Simulation summary

O6 Pb1 Sr1 Zr2 (Pmm2) | PBEsol (remark: doubtful) | mh* (harmonic average over directions) 1.832 m_e
alpha-quartz SiO2, under uniaxial strain of +3% in the [1-100] direction | PBE | minimum optical phonon frequency ω_min at the Γ point (imaginary modes negative) 95.30 cm^-1
C4 Ge1 Si3 (Amm2) | PET-MAD-S 1.6 (machine-learned potential) | volume per atom 10.7 A^3/atom
hexagonal CdTe | SevenNet-l3i5+D3(BJ) (machine-learned potential) | elastic modulus C44 9.36 GPa | Hill-averaged Poisson ratio 0.384 | vL (polycrystal) 3.083 km/s | transverse acoustic velocity vT in polycrystalline form 1.340 km/s | Debye temperature from elastic constants 137.9 K [measured: CdTe (F-43m): Poisson's ratio = 0.4, longitudinal speed of sound = 3.08 km/s; CdTe (sphalerite, F-43m): Debye temperature = 163 K (0 K); CdTe (zincblende, F-43m): transverse speed of sound = 1.7 km/s (300 K)]
As2 Se1 Te2 (C2/m) | LDA | formation enthalpy 0.02 eV atom⁻¹
cinnabar-type HgSe, +1.5% isotropic strain within the (0001) plane | PBE | calculated band gap 0.68 eV [measured: unstrained HgSe (F-43m): band gap = 0.0 eV (zero-gap material)]
Cu3 In1 O7 Sr2 (Pmmm), pressure: 8 GPa | PBE | calculated band gap 0.00 eV
Ba2 Hf1 O6 Zr1 (Fm-3m) | PBEsol | formation enthalpy -3.44 eV atom⁻¹
In1 N4 Sc3 (P-6m2), [11-20]–[0001] shear strain: +2.25% | PBE | mh* (harmonic average over directions) 0.286 m_e | strain energy 2.400 meV atom⁻¹ | stress in shear 2.442 GPa
Be1 Ga1 Pt2 (Fm-3m) | LDA | electronic density of states near the Fermi level (within about 0.2 eV) 0.463 states/eV per atom | mean magnitude of the group velocity on the Fermi surface 7.137 10⁵ m/s
calcite CaCO3 (R-3c), [1-100]–[0001] shear strain: +1.5% | PBE | strain energy 0.285 meV atom⁻¹ | stress in shear 0.472 GPa
Cd3 Hg1 S2 Se2 (P3m1) | HSE06 | calculated band gap 0.94 eV
TaWS4, sheet, +3.6% biaxial strain in its plane | PBE | electronic density of states near the Fermi level (within about 0.2 eV) 0.365 states/eV per atom | strain energy 38.07 meV atom⁻¹ | mean in-plane 2D stress (positive = tensile) 5.098 N/m
C2 Ni6 Sc1 Te2 (Pm) | PBEsol | theoretical density 7.143 g/cm³ | mean nearest-neighbour distance 2.019 Å | unit-cell edge length a 6.443 Å | unit cell dimension b 3.599 Å | unit-cell edge length c 7.034 Å | interaxial angle β in the conventional cell 105.4 °
Cr1 N2 W1 (P63/mmc) | PBEsol (remark: doubtful) | volume per atom 9.1 A^3/atom
cubic ZnS | Stillinger-Weber (force field) | total energy with respect to the R3m structure (form 1) 0.00 meV atom⁻¹